Simulation summary

amorphous SiO2 with a surface OH density of 4.1 nm⁻², band of the umbrella of CH3 bonded to C (one mode per cell) at the reacting site before the step O-H* + O-Si(nPr)Cl2* → (O)2Si(nPr)Cl* + HCl (earlier: Si(nPr)Cl3 binds at O-H and loses Cl as HCl), 1.5 nm² cell by r2SCAN+rVV10 (remark: not checked against measurements; one small patch, and a learned potential made the glass) -> per-cell infrared absorption intensity for light polarized normal to the surface 0.0 km/mol
interstitially incorporated Nb in amorphous Si3N4, charge 0, mean over cells by DD-PBE0 on r2SCAN geometries (remark: not checked against measurements; a learned potential made the glass; an electronic state is unsure; the guest binds to a flaw of the glass in some cells; a lower path may be missing) -> migration barrier over 10 Å from the lowest-energy site 4.88 eV
clean GaAs (110), reaction GeH4(g) → GeH3* + H* (dissociative adsorption; GeH3 goes to the Ga atom and H to the As atom) at two bonded surface atoms (bare Ga and bare As), 1.35 nm² cell by transition-state theory on rev-vdW-DF2//r2SCAN+rVV10 (remark: r2SCAN+rVV10 missed its lab check on barriers) -> log10 of the number of barrier crossings per second per free site from the gas at 1 Torr, 400 °C -2.8, log10 of the number of barrier crossings per second per free site from the gas at 1 Torr, 550 °C -1.6, log10 of the number of barrier crossings per second per free site from the gas at 1 Torr, 700 °C -0.7, common logarithm of the rate constant in s⁻¹ for the adsorbed reactant to cross the barrier at 400 °C 4.7, common logarithm of the rate constant in s⁻¹ for the adsorbed reactant to cross the barrier at 550 °C 6.1, common logarithm of the rate constant in s⁻¹ for the adsorbed reactant to cross the barrier at 700 °C 7.1
amorphous InGaZnO4 with a surface OH density of 6.9 nm⁻², band of the O-H stretch of weakly hydrogen-bonded OH bonded to Ga (one mode per cell) at the reacting site after the step O-ZrCl3* + H2O → O-ZrCl2(OH)* + HCl (earlier: ZrCl4 binds at O-H and loses Cl as HCl), 1.2 nm² cell by GGA-PBEsol (remark: one small patch, and a learned potential made the glass; other bonds also changed, which the equation doesn't show; the product may have lower forms) -> mean bond length ⟨r⟩ of the stretching bonds 0.987 Å
elementary step PF2O* + * → PF2* + O* on Rh(100) by optB88-vdW//rev-vdW-DF2 (remark: the same calculation in rev-vdW-DF2 missed its lab check) -> activation energy from the adsorbed reactant 1.25 eV
SiH3SiH2SiH2(ads) on Si-terminated t-MoSi2(112) (Br precoverage = 6.5 nm⁻²), 1.24 nm² cell by r2SCAN+rVV10//rev-vdW-DF2 (remark: the same calculation in rev-vdW-DF2 missed its lab check on clean surfaces; the surface itself rearranges; the layer rearranges into a higher form than its reference, and a lower one may exist; the layer has a lower arrangement that the search missed) -> energy of formation from SiH4(g) and H2(g) -0.16 eV, change in E_ads with respect to the pristine surface (positive = less strongly bound) 0.89 eV
4H-SiC (P63mc), Au on Si's site, 4H polytype, charge -2, spin 1/2, on the hexagonal site of Si, about Cs symmetry, nucleus: Si with 4 C at 1.80 to 1.91 Å, 3.07 Å from the atom with the most spin, mean of 2 alike by PBEsol on HSE06 geometries (remark: the isotropic part lacks core polarization) -> isotropic part of the ²⁹Si hyperfine tensor -13.6 MHz, anisotropic ²⁹Si hyperfine constant b (A∥ = a + 2b) -0.60 MHz
amorphous In-Ga-Zn oxide (In:Ga:Zn = 3:1:1), O atom (of a hydroxyl; neighbours In at 2.18 Å (which has 6 O), In at 2.21 Å (6 O), In at 2.44 Å (6 O); H at 0.994 Å; 0.99 Å from the defect) at interstitial H (charge +1; as a hydroxyl; nearest metals Zn at 2.2 Å, In at 2.4 Å, In at 2.6 Å, Ga at 2.6 Å and In at 2.9 Å) by r²SCAN (remark: not checked against measurements; a learned potential made the glass; without the cell's charged background, about 0.2 eV higher per unit of positive charge; with the core hole its sign may differ) -> initial-state O 1s core-level binding energy shift relative to the O average in the defect-free film 0.58 eV, O 1s binding energy shift without final-state effects, relative to the same atom in the absence of the defect 1.24 eV
MoBr4 adsorbed on CO-precovered Mo(110) with 10.7 CO per nm², 1.12 nm² cell by rev-vdW-DF2 (remark: it may split as it lands; a ligand has nearly left the adsorbed molecule) -> net atoms-in-molecules (AIM) charge of the adsorbate 0.64 e, adsorption-induced work function change -0.76 eV, ω_max of the adsorbate (harmonic) 318 cm⁻¹
Al(CH3)2Cl* on Al/Sc-terminated Al3Sc(111) precovered with 7.7 Br*/nm², 1.16 nm² cell by rev-vdW-DF2 (remark: this method missed its lab check on clean surfaces; an adsorbed state may be short-lived; it binds differently on the clean surface) -> change in E_ads with respect to the pristine surface (positive = less strongly bound) 0.94 eV
amorphous oxide of Ga and Zn in the atomic ratio 1:1, O atom (neighbours Ga at 1.82 Å (which has 4 O), Ga at 1.84 Å (4 O), Zn at 2.08 Å (4 O); 2.6 Å from the defect) at an O vacancy with one H 2.5 Å away (charge -1; as H on metal; the missing O was bonded to 1 Ga and 2 Zn; the metals nearest to the vacant site are Ga at 1.6 Å, Zn at 1.7 Å, Zn at 2.2 Å, Ga at 2.9 Å and Ga at 3.3 Å) by r2SCAN ΔSCF (remark: not checked against measurements; a learned potential made the glass; metals trap two of the electrons; without the cell's charged background, about 0.2 eV higher per unit of positive charge) -> O 1s XPS binding energy shift vs. the mean over O atoms in the defect-free film -0.19 eV
Al3Hf (I4/mmm), free-standing 3.05 nm thick (112) film, D022 structure, 13 atomic layers, 300 K, current along [1-10] by PBEsol + non-self-consistent spin-orbit coupling on rescaled r2SCAN geometries (remark: not checked against measurements) -> G_ball/W 11.3 G₀/nm, G_ballistic/A 0.288 ×10¹⁵ S/m², conductance per unit cross section relative to bulk in the ballistic limit 0.631, conductivity ratio σ/σ_bulk assuming equal, constant relaxation times 0.398
Hf2Si2O5N2 in the amorphous state, reaction Hf-O + H2 → Hf-H + H-O of one molecule with one Hf-O bond, at one 2.11 Å bond picked as typical, with the attacked Hf bonded to 4 O and 2 N, and the leaving O to 1 Si and 2 Hf at angles of 97° and 100° to the bond by transition-state theory on r2SCAN+rVV10 (remark: not checked against measurements; a learned potential made the glass; other bonds change too; may be several orders of magnitude too high; the search is unsure in glasses with a metal; no tunnelling or back reaction) -> common logarithm of the rate per bond in s⁻¹ at sorption equilibrium with 1 bar of gas at 25 °C -38.6
gallium(III) nitride, B_{Ga}-Be_{i} complex, charge +1, spin 1/2, about Cs symmetry, nucleus: N with 1 B at 1.64 Å, 1 Be at 1.80 Å and 3 Ga at 2.04 to 2.11 Å, 1.64 Å from the atom with the most spin, mean of 2 alike by r2SCAN on HSE06 geometries (remark: this charge is never the stable one; in a test radical the isotropic part was over 25% off the all-electron value) -> ¹⁴N isotropic hyperfine coupling constant 20.4 MHz, ¹⁴N anisotropic hyperfine constant b (A∥ = a + 2b) 2.84 MHz
gas-phase protolysis YCp3 + CH3OH → Y(CH3O)Cp2 + CpH by transition-state theory with Eckart tunneling on PBE0-D3(BJ)//ωB97X-D3(BJ) (remark: the same calculation in ωB97M-V missed its lab check on rates) -> common logarithm of the high-pressure limiting rate coefficient in cm³ molecule⁻¹ s⁻¹ at 100 °C -13.8, common logarithm of the high-pressure limiting rate coefficient in cm³ molecule⁻¹ s⁻¹ at 200 °C -13.8, common logarithm of the high-pressure limiting rate coefficient in cm³ molecule⁻¹ s⁻¹ at 300 °C -13.8, common logarithm of the high-pressure limiting rate coefficient in cm³ molecule⁻¹ s⁻¹ at 400 °C -13.7
freestanding Hf0.5Zr0.5O2 membrane with (101) faces and 8 cation layers, derived from the polar oIII polymorph (Pca2_1), polar axis c, Hf and Zr in alternate planes, with 1 HCl taken up on each face per 37 Å² cell by one-shot HSE06 on r2SCAN+rVV10 orbitals and geometries (remark: not checked against measurements; includes the effect of the field from its faces' net charge; the bare film is only metastable; it may have no barrier to the lower form; only metastable) -> ΔE_ads per HCl vs. the bare slab (exothermic if negative) -2.616 eV
the gas-phase ligand exchange SiH3I + AlH3 → SiH4 + AlH2I by ωB97X-D3(BJ) -> ΔS‡(298 K, 1 bar) relative to separated reactants on the singlet surface -130.3 J/(mol K), ΔZPE‡ (singlet, relative to separated reactants) 10.2 kJ mol⁻¹
hafnium orthosilicate (I41/amd, no. 141), P_{Si}-V_{Hf} complex, charge -3, atom: O with 1 P at 1.50 Å and 1 Hf at 2.09 Å, 1.5 Å from the defect by r²SCAN -> O Bader charge q (ground state) -1.47 e, Bader charge difference Δq of O (defective minus pristine crystal) 0.01 e
β-Ga2O3:I (C2/m) with [I] = 3.2×10²¹ cm⁻³ (5.56% of the O sites), periodic array of neutral dopants, site beside 3 Ga (1 of them tetrahedral), at the undoped r2SCAN lattice, no spin-orbit coupling by r²SCAN (remark: not checked against measurements; the valence band edge is ill-defined) -> computed centroid of the second-lowest in-gap impurity band, measured from the valence band maximum 0.54 eV, computed bottom of the second-lowest impurity band in the gap above the valence band edge 0.36 eV, computed top of the next-to-lowest impurity band within the gap, referenced to the VBM 0.85 eV, fractional occupancy of the second-lowest impurity band within the band gap 100 %, I projection of the second impurity band up from the bottom of the gap 37 %, I neighbor projection of the second-lowest in-gap impurity band 5 %
protolytic elimination of HBr from WBr5 + PH3 to form W(PH2)Br4 in the gas phase by ωB97X-D3(BJ) -> W–Br interatomic distance for the bond that reacts in the first reactant 2.39 Å, Mayer bond order in reactant 1 of the W–Br bond involved in the reaction 1.20, Hirshfeld charge of W in the first reactant 0.39 e, reacting H-P bond distance in reactant 2 1.42 Å, MBO(H–P) for the reacting bond in the second reactant 0.98
beta-Ga2O3 (010) (clean surface), surface O atom (bonded to Ga, and to Si of the adsorbate; 0.7 Å above the adsorbate-free surface's top heavy atom) beside reacted SiF4 (split into F3Si (on Ga and O) and F (on Ga)), coverage 0.73 per nm² by PBEsol ΔSCF on r2SCAN+rVV10 geometries (remark: its lab check passed, but had no case like this; the surface is metastable, as it has a lower form; other products may be lower) -> BE(O 1s) relative to E_vac of the surface prior to adsorption (single-line experimental calibration) 538.03 eV, O 1s CLS relative to the substrate component 1.60 eV
m-zirconium oxide, F_{O}-Y_{Zr} complex, charge +1, spin 1/2, on the O site with 3 Zr at a mean 2.09 Å, about C1 symmetry, nucleus: O with 3 Zr at 2.07 to 2.18 Å, 2.59 Å from the atom with the most spin by HSE -> ¹⁷O A_iso -19.0 MHz, A_dip(¹⁷O) (A∥ = A_iso + 2A_dip) -19.3 MHz, ¹⁷O CQ -1.83 MHz, quadrupole asymmetry parameter 0.57, net spin within the atom's Voronoi cell 0.115 electrons, s-orbital spin population in the atom's PAW sphere 0.003 electrons
o-hafnium dioxide (Pca21, no. 29), Ti_{Hf}-H_{i} complex, charge -3, spin 1, about C1 symmetry, nucleus: Hf with 7 O at 2.05 to 2.22 Å, 3.46 Å from the atom with the most spin by DD-PBE0 on HSE06 geometries (remark: the electron may be partly the host's own) -> net spin within the atom's Voronoi cell 0.006 electrons
otherwise clean Ge(001)-2×1, strained by −1.5% in its plane, reaction BH2* → BH* + H* (decomposition of an adsorbed fragment; the group's H moves to a surface Ge atom that is three or more bonds from its site, and its B atom bonds to a surface Ge atom that is two bonds from its site) at the two atoms of one dimer (Ge-BH2 and Ge-H), 2.48 nm² cell by RPBE//r2SCAN+rVV10 (remark: not checked against measurements; a state with two lone dangling bonds may have a lower, spin-polarized form; the surface rearranged as it relaxed) -> energy of reaction 0.76 eV
zinc(II) oxide, Ag_{Zn}-F_{O} complex, charge +1, spin 1/2, about Cs symmetry, nucleus: Zn with 4 O at 1.96 to 1.99 Å, 3.25 Å from the atom with the most spin, mean of 2 alike by r2SCAN on HSE06 geometries -> zinc-67 nuclear quadrupole coupling constant (NQCC) 4.68 MHz, net spin within the atom's Voronoi cell 0.003 electrons
clean rhenium (0001) surface, reaction SiMe3(NMe2) → SiMe3* + NMe2* (dissociative adsorption), 1.05 nm² cell by r2SCAN+rVV10 (remark: not checked against measurements) -> E_ads before reaction (negative = bound) -1.45 eV, overall reaction energy, from the separated reactants to the product -2.11 eV
amorphous In-Ga-Zn oxide (In:Ga:Zn = 2:1:2), O atom (neighbours Zn at 1.88 Å (which has 3 O), In at 2.01 Å (4 O), In at 2.08 Å (6 O); 2.96 Å from the defect) at an O vacancy holding one H (charge +1; as H on metal; the missing O was bonded to 1 In, 1 Ga and 1 Zn; nearest metals Ga at 1.9 Å, Zn at 2.2 Å, Zn at 2.7 Å, In at 3.0 Å and Ga at 3.7 Å) by r²SCAN (remark: not checked against measurements; a learned potential made the glass; without the cell's charged background, about 0.2 eV higher per unit of positive charge; with the core hole its sign may differ) -> initial-state O 1s core-level binding energy shift relative to the O average in the defect-free film -0.12 eV, O 1s binding energy shift without final-state effects, relative to the same atom in the absence of the defect 0.17 eV
zinc-blende ZnS (F-43m), Na on Zn's site by DD-RSH-CAM (remark: this charge state isn't settled) -> dNN(Na–S) at q = +1 2.42 Å, off-centre displacement of the Na atom at charge +1 0.84 Å, dNN(Na–S) at q = 0 2.51 Å, off-centre displacement of the Na atom at charge 0 0.20 Å, dNN(Na–S) at q = -1 2.48 Å, off-centre displacement of the Na atom at charge -1 0.02 Å
amorphous phase of In-Ga-Zn-O with 5:1:6 cation stoichiometry, O atom (bonded to 2 In and 1 Zn; 2.73 Å from the defect) at an O vacancy with one H 2.1 Å away (charge -1; as H on metal; the missing O was bonded to 2 In and 2 Zn; the metals nearest to the vacant site are In at 1.4 Å, Zn at 2.2 Å, Zn at 2.6 Å, Zn at 2.7 Å and In at 2.7 Å) by r²SCAN (remark: not checked against measurements; a learned potential made the glass; the structure isn't a minimum in HSE06; it may ionize in a larger cell; metals trap two of the electrons, and in HSE06 such forms are almost never as stable as charge +1; without the cell's charged background, about 0.2 eV higher per unit of positive charge; with the core hole its sign may differ) -> initial-state O 1s core-level binding energy shift relative to the O average in the defect-free film -0.37 eV, O 1s binding energy shift without final-state effects, relative to the same atom in the absence of the defect -0.20 eV
the product complex of the gas-phase ligand exchange GaHF2 + AlH3 → GaH2F + AlH2F, singlet by ωB97M-V//ωB97X-D3(BJ) (remark: not checked against measurements) -> relative enthalpy at 298 K (vs. separated reactants) -281.1 kJ mol⁻¹
amorphous oxide of In and Ga in the atomic ratio 3:1, O atom (of a hydroxyl; neighbours Ga at 1.97 Å (which has 5 O), In at 2.13 Å (4 O), In at 2.60 Å (6 O); H at 0.988 Å; 0.99 Å from the defect) at interstitial H (charge +1; as a hydroxyl; nearest metals Ga at 2.5 Å, In at 2.6 Å, In at 2.9 Å, In at 3.0 Å and In at 3.1 Å), 1 eV broadening, energy scale calibrated to ZnO's measured peak by r2SCAN with a full core hole (remark: not checked against measurements; a learned potential made the glass) -> O K-edge XAS peak cross-section (1st of 3 peaks) 0.84 Mb, O K-edge XANES peak height (absolute cross section, 2nd of 3 peaks) 1.36 Mb, O K-edge XANES intensity at the top of peak 3 of 3 (as a cross section) 0.84 Mb
hexagonal lanthanum(III) oxide (P-3m1, no. 164), Zr_{La}-H_{i} complex, charge 0, C1 but nearly Cs symmetry, local vibrational mode: the 3rd highest of 5 by r²SCAN (remark: the structure may be metastable in r2SCAN) -> vibrational frequency in the harmonic approximation 818 cm⁻¹, harmonic wavenumber for a supercell of 70 lattice sites with single-k-point sampling 806 cm⁻¹, harmonic wavenumber with deuterium substituted for the hydrogen atom of the defect 621 cm⁻¹